| Compound | Space group | System | Functional | Remark | Result |
|---|---|---|---|---|---|
| SiGe:P (F-43m, N_P = 3.7×10²⁰ cm⁻³, 1.56% of Ge sites) | - | ordered alloy, periodic array of neutral dopants, at the undoped r2SCAN lattice, no spin-orbit coupling | r2SCAN meta-GGA | not checked against measurements | carrier group velocity at the Fermi surface divided by that of the pristine host band, corrected for the array's zone folding 0.97; unfolded-band spectral weight at k_F 90 %; site-projected band weight on P (Fermi surface) 4.0 %; wavefunction weight of the undoped band on the replaced atom at k_F 0.8 % |
| CH3C(CH)C(CH2)CH3* on Ru(10-11) | - | - | rev-vdW-DF2 | - | net Bader charge of the adsorbate -0.67 e; ΔWF on adsorption, 0.93 nm² per adsorbate -0.93 eV; maximum harmonic vibrational wavenumber of the adsorbate 3018 cm-1 |
| monoclinic HfO2 | P21/c | C on O's site next to interstitial H, charge +3, at a 3-fold site of O, C1 symmetry, local vibrational mode: the 2nd highest of 5, a bend or wag of H across its bond to C | r2SCAN meta-GGA | - | harmonic vibrational wavenumber 1292 cm-1; ω_harm (¹²C → ¹³C at the defect's C) 1291 cm-1; ¹⁸O-labelled mode wavenumber in the harmonic approximation (label replacing one ¹⁶O at 1.43 Å from the C of the defect) 1290 cm-1 |
| wet-etch reaction in which aqueous OH⁻ breaks the Si-Si bond of silicon modeled as a Si(OH)3-SiH3 cluster | - | 1 further explicit water, etchant at 1 mol/L, associative path | LC-ωPBE-D3(BJ)/SMD//B3LYP-D4 | this method missed its lab check; with so few waters the separated reactants lie too high, so the etchant seems too reactive | ΔG of the reactant complex vs. separated reactants (25 °C) -24.7 kJ mol⁻¹; relative Gibbs energy of TS1 (Si-O bond forming and H transfer, 25 °C, separated reactants taken as zero) 22.3 kJ mol⁻¹; ΔG for forming the first intermediate, an adduct, from the separate reactants at 25 °C -11.8 kJ mol⁻¹; free energy of the second transition state (Si–Si bond breaking) with respect to the isolated reactants at 25 °C -0.3 kJ mol⁻¹; G_rel of intermediate 2 after bond scission and attachment of a new group to the center (25 °C, reference: separated reactants) -33.9 kJ mol⁻¹; free energy of the H-transfer transition state TS3 relative to the isolated reactants at 25 °C -22.5 kJ mol⁻¹ |
| alpha-quartz SiO2 | - | substitutional P impurity at the Si site next to a substitutional N impurity at the O site (P_{Si}–N_{O}), charge -1, spin 1/2, about C1 symmetry, nucleus: Si with 4 O at 1.60 to 1.62 Å, 2.99 Å from the atom with the most spin | HSE06 hybrid DFT | this charge is never the stable one | N↑ − N↓ in the atom's Voronoi cell 0.001 electrons; s contribution to the site's PAW-sphere spin magnetisation -0.001 electrons; atomic p spin population ρ_p (PAW sphere) -0.001 electrons; d contribution to the site's PAW-sphere spin magnetisation 0.001 electrons |
| diffusion of the Co vacancy along the coincidence interface of B20 CoSi(001) with N-terminated TiN(111) | - | matched at 6:15 surface cells, rotated by 0°, TiN strained by 1.5% and -2.4% | RPBE | the same calculation in r2SCAN missed its lab check; an idealized interface; not relaxed in its magnetic state; the saddle's electronic state is unsure; the interface was relaxed in a higher electronic state | lowest activation energy for migration along the boundary minus that in the bulk -1.24 eV; migration barrier in the easiest direction minus the bulk's, plus the segregation energy -1.99 eV |
| AuAl intermetallic | P21/m | Au vacancy (V_{Au}), the 2e Au site whose nearest neighbor is Al at 2.59 Å, cell with β = 92° | RPBE + dilute-defect thermodynamics | not checked against measurements | effective defect formation energy in the stoichiometric compound at low temperature 0.65 eV |
| tantalum phosphide (TaP) | I41md | isolated 0.5 nm thick (100) slab, 3 atomic layers, 300 K, current along [001] | PBEsol on rescaled r2SCAN geometries | not checked against measurements | conductance per unit width in the ballistic limit (Fermi energy shifted by -0.2 eV) 1.71 G₀/nm; conductance per unit width in the ballistic limit (Fermi energy shifted by -0.1 eV) 1.55 G₀/nm; conductance per unit width in the ballistic limit (Fermi energy shifted by +0.1 eV) 1.57 G₀/nm; conductance per unit width in the ballistic limit (Fermi energy shifted by +0.2 eV) 1.52 G₀/nm |
| wurtzite GaN with Sc on 16.7% of the cation sites, with the dopants filling adjacent basal planes in turn | - | stress-free, Ga40Sc8N48 cell, lowest unconstrained path found for polarization reversal in 48 formula units | HSE06 on r2SCAN+rVV10 geometries | - | computed E_gap (at the transition state) 3.25 eV |
| Be + Ta system (two neutral atoms in free space) | - | lowest electronic state found | scalar-relativistic r2SCAN | - | highest occupied one-electron energy level at an internuclear separation of 1 Å -3.53 eV; highest occupied one-electron energy level at an internuclear separation of 1.1 Å -3.66 eV; highest occupied one-electron energy level at an internuclear separation of 1.2 Å -3.82 eV; highest occupied one-electron energy level at an internuclear separation of 1.3 Å -3.95 eV; highest occupied one-electron energy level at an internuclear separation of 1.4 Å -4.11 eV; highest occupied one-electron energy level at an internuclear separation of 1.5 Å -4.16 eV |
| indium arsenide (InAs) | F-43m | vacancy Frank partial, Burgers vector 1/3⟨111⟩, line along ⟨110⟩, fault plane (111), lowest core structure found, dipole array with cores 16 Å apart | r2SCAN meta-GGA | not checked against measurements; the cell has little or no gap, so it may not be converged; a split core, whose energy depends on the cell | dislocation core energy per unit length (core radius r_c = b), average of the As and In cores 0.578 eV/Å; total energy per unit length of dislocation line, E_core + E_el + E_SF, As/In core average 0.699 eV/Å |
| Ca and Hf co-doped wurtzite Al0.75Sc0.25N (4.17% and 4.17% of cation sites, respectively) | - | stress-free, one quasi-random Al32Sc12Hf2Ca2N48 cell, single domain | r2SCAN+rVV10 | not checked against measurements | e33 2.30 C/m2; e31 -0.71 C/m2; e15 -0.30 C/m2; effective piezoelectric stress coefficient e31,f of a clamped film -2.02 C/m2 |
| C + W system (two neutral atoms in free space) | - | lowest electronic state found, head-on collision, by centre-of-mass energy | scalar-relativistic PBE0 | not checked against measurements | distance of closest approach at 300 eV 0.639 Å; distance of closest approach at 1000 eV 0.4387 Å; distance of closest approach at 3000 eV 0.2916 Å |
| gaseous GeCl4 | - | name: germanium tetrachloride | B2GP-PLYP-D3(BJ)//ωB97X-D3(BJ) | - | vertical ionisation energy (VIE) 11.88 eV |
| first transition state in the aqueous cleavage of the Si-H bond of SiH(SiH3)2-H (a cluster model of silicon) by F⁻ | - | 1 further explicit water, etchant at 1 mol/L, associative path; at this point: Si-F forms | ωB97M-V/SMD//B3LYP-D4 | - | Wiberg bond order between the central Si and the leaving H 0.94; central Si atomic charge (IAO) 0.37 e; charge of the departing H atom in the intrinsic atomic orbital basis -0.14 e; Wiberg bond index (WBI) for the incipient Si–F bond 0.15 |
| Sn-site Mg in free-standing 1T-SnSe2 single layer | - | - | rev-vdW-DF2 | one charge is never the lowest in HSE06 (negative U); such values missed their lab check | (0/−) defect level above the top of the valence band 0.95 eV; (0/−) defect level below the bottom of the conduction band -0.24 eV; Fermi-level position of the 0/-1 charge-state transition, with the vacuum level as zero -5.22 eV; (−/2−) defect level above the top of the valence band 1.01 eV; (−/2−) defect level below the bottom of the conduction band -0.30 eV; Fermi-level position of the -1/-2 charge-state transition, with the vacuum level as zero -5.16 eV |
| amorphous InGaZnO4 bearing 6.9 OH groups per square nanometer | - | surface Ga atom (bonded to 4 O; 2.1 Å below the adsorbate-free surface's top heavy atom) beside reacted GaMe3 (split into C2H6Ga (on O) and CH3 (on Ga)), coverage 0.86 per nm² | r2SCAN ΔSCF on r2SCAN+rVV10 geometries | its lab check passed, but had no case like this; one small patch, and a learned potential made the glass; the surface is metastable, as it has a lower form; other products may be lower | binding energy offset of the gallium 2p3/2 photoemission peak from the substrate's own peak 0.63 eV; Ga 2p3/2 initial-state shift vs. the substrate line 0.43 eV; final-state contribution to the Ga 2p3/2 core-level shift relative to the substrate peak 0.20 eV |
| disordered RuO2 layer on Ru(0001), with 3.8 OH per nm² (a model of ruthenium's native oxide) | - | reaction O-[C3H9Si]* + HfCl4 → O-HfCl3* + [C3H9Si]Cl at a full inhibitor layer of (dimethylamino)trimethylsilane (bound by SiMe3(NMe2) + H* → SiC3H9* + C2H7N; 2.5 per nm²), 1.57 nm² cell | r2SCAN+rVV10 | not checked against measurements; one patch of a glass that a learned potential made | saddle-point energy relative to the isolated reactants 1.79 eV; E_a from the adsorbed state 2.24 eV; ΔE, separated reactants → adsorbed products -0.52 eV; overall reaction energy, separated reactants to separated products -0.66 eV |
| RbAu4In2 intermetallic | I4/mcm | r2SCAN structure | PBEsol + Boltzmann transport with a constant relaxation time | the same calculation in r2SCAN missed its lab check on Hall coefficients for a constant mean free path; the mean Hall coefficient's sign depends on the scattering that is assumed; so anisotropic that a polycrystal's value can lie far from the mean | initial slope dρ_H/dB of the ordinary Hall resistivity for B ∥ a at 295 K (negative if electron-like) -2.70 ×10⁻¹⁰ m³/C; ordinary part of the weak-field Hall coefficient at 295 K for H//c (R_H < 0 if electron-like) 7.94 ×10⁻¹⁰ m³/C; direction-averaged initial slope dρ_H/dB of the ordinary Hall resistivity at 295 K (negative if electron-like) 0.846 ×10⁻¹⁰ m³/C |
| surface reaction HCOOH_ads → HCO_ads + OH_ads over W(110) | - | - | r2SCAN+rVV10//rev-vdW-DF2 | the same calculation in rev-vdW-DF2 missed its lab check | energy barrier for the surface reaction from the adsorbed initial state 0.27 eV; transition-state level on the energy profile, with the gas-phase reactant as zero -1.85 eV |
| short-circuited metal-insulator-metal stack (metal: Ta(110), insulator: wurtzite AlN(0001)) | - | 8 cation planes thick, bcc Ta strained to fit the film, abrupt single-domain model | LDA on r2SCAN+rVV10 geometries | the same calculation in r2SCAN+rVV10 missed its lab check; includes any change in the interface's bonding | Φ_n(P away from electrode) − Φ_n(P toward electrode) -0.51 eV |
| N2H4* → 2 NH2* on O-precovered Mo(110) (10.7 O/nm²) | - | 1.12 nm² cell | RPBE//rev-vdW-DF2 | the layer has a lower arrangement that the search missed | energy barrier for the surface reaction from the adsorbed initial state 0.89 eV; reverse barrier height, E_b,rev, from products at infinite separation on the surface 3.10 eV; ΔE_TS relative to the clean surface (gas-phase reference for both) 0.59 eV |
| Si–O bond cleavage by H3PO4 in the low-k organosilicate cluster model Si(CH3)2F-OSiH3 in aqueous solution | - | 3 further explicit waters, etchant at 1 mol/L, associative path | LC-ωPBE-D3(BJ)/SMD//B3LYP-D4 | this method missed its lab check; in ωB97M-V/SMD it lies below a neighboring minimum, so is no barrier from that side | Gibbs free energy of the first transition state (Si-O bond formation) relative to the separated reactants at 25 °C 75.5 kJ mol⁻¹ |
| tungsten carbide (WC) | P-6m2 | freestanding nanowire (growth direction [0001], diameter 1.06 nm), 24 atoms per repeat, as W12C12, 300 K, current along the wire | r2SCAN meta-GGA | not checked against measurements; magnetic here, unlike the bulk, perhaps spuriously; functionals differ widely on its moments | ballistic conductance G_b with E_F shifted by -0.2 eV 4.24 G₀; ballistic conductance G_b with E_F shifted by -0.1 eV 4.57 G₀; ballistic conductance G_b with E_F shifted by +0.1 eV 8.75 G₀; ballistic conductance G_b with E_F shifted by +0.2 eV 8.83 G₀ |